{"formula": "Al4N3P", "sg": "Pm", "xc": "DFT-r2SCAN", "calculated widest gap near the Fermi level [eV]": 1.027, "calculated gap between filled and empty levels [eV]": 1.027}